Calculated properties

With DFT-HSE06, we obtain for GdI3 in R-3 a calculated electronic band gap of 3.66 eV.
Calculations on InPdNiMg in F-43m, No. 216 with DFT-r2SCAN yield an incompressibility of 122 GPa.
With DFT-r2SCAN, we obtain for VCrS3 in P2_1/m, No. 11 a shear modulus of 46 GPa and an elastic modulus of 113 GPa.
Calculations on N3H12MgZn4In2F15 in C2, No. 5 with DFT-HSE06 yield a calculated Eg^dir of 4.80 eV and a calculated band gap in the presence of spin-orbit coupling of 4.74 eV.